Computed values

Formula, Symmetry, System, Functional, Remark, Result
Rh2ZnIn2, P4/mbm, -, GGA-PBEsol, -, density of states within about 0.2 eV of the Fermi level 0.413 states/eV per atom; shear modulus (Hill average) 48.93 GPa; Young's modulus (Hill average) 131.9 GPa; elastic constant C11 184.6 GPa; elastic constant C12 136.1 GPa; elastic constant C13 116.2 GPa
RhZrMg(001) slab, Pnma, 12.2 Å film, r²SCAN, -, density of states within about 0.2 eV of the Fermi level 0.674 states/eV per atom
Ni₂Fe₃(100) slab, Pmna, 4.0 Å film, HSE, "doubtful: the cells may be in different spin or electronic states, so their differences needn't come from the stated change", density of states within about 0.2 eV of the Fermi level 0.360 states/eV per atom; spin polarisation near the Fermi level -43.21 %; largest spin moment on one atom 3.197 μB
TaVB3, Cmcm, "(001) surface, 9.1 Å film", HSE, -, density of states within about 0.2 eV of the Fermi level 0.193 states/eV per atom
NbTa₆, R3̄, -, SCAN+rVV10, -, density of states within about 0.2 eV of the Fermi level 1.357 states/eV per atom
CrAl4, I4/m, "(101) surface, 12.1 Å film", HISS, -, density of states within about 0.2 eV of the Fermi level 0.346 states/eV per atom; spin polarisation near the Fermi level -7.20 %; largest spin moment on one atom 3.658 μB
Sc3Cu3SiGe2, P-62m, "(10-10) surface, 22.2 Å film", LDA, -, density of states within about 0.2 eV of the Fermi level 0.259 states/eV per atom
Al₄Ag₃(0001) slab, R3̄m, 15.2 Å film, r²SCAN, -, density of states within about 0.2 eV of the Fermi level 0.362 states/eV per atom